- (001) Rh2WO6 surface (P42/mnm), 9.0 Å film: PET-OMat-S (machine-learned potential) surface energy 1.4 J/m2
- delafossite CuInO2 (R-3m), substitutional Nb on the In site (Nb_{In}), 1 in 7: HLE17 (remark: doubtful: the moment doesn't fit the electron count, so bands are partly filled on this k-mesh) net spin moment of the cell 1.03 μB, largest spin moment on one atom 0.903 μB
- V3Al (P4/mmm): PBEsol+DMFT largest lasting moment of a d shell in the paramagnet 0.237 μB, largest instantaneous moment of a d shell 1.932 μB, mass enhancement of the quasiparticles 1.295
- SrHfO3 (R-3c), neutral Sr vacancy, 30-atom cell: r2SCAN (remark: doubtful: the cell's symmetry or starting geometry may have kept it from a lower structure) largest spin moment on one atom 0.356 μB